When a B_{Ge} center in GeO5Sr3 [I4/mcm, #140] (site fraction 1/4) is calculated with TASK, the total spin moment ms of the cell is 0.997 μ_B and the highest spin magnetic moment among all atomic sites is 0.136 μ_B. We ran HSE06 on a (110) surface slab of intermetallic MnCoPtGa (around 8 angstroms thick, outermost cobalt swapped out for iridium) and found that its vacuum work function is 4.69 eV. When W2NiB2 [Immm] is calculated with HSE06, the theoretical bandgap energy is 0.00 eV. We ran PBEsol on a V_{Al}⁰ center in Zr5AlSb3 (zirconium aluminum antimonide) [P63/mcm, #193] (supercell of 36 atoms) and found that its N(E) within ~0.4 eV of EF is 0.561 states/eV per atom.